Calculated properties

As2 Ga2 Sr1 in No. 10
functional: an optimally tuned hybrid (PBE-based)
tuned short-range exact-exchange admixture: 25.9 %
spread of the Wannier function used for tuning: 3.63 Å²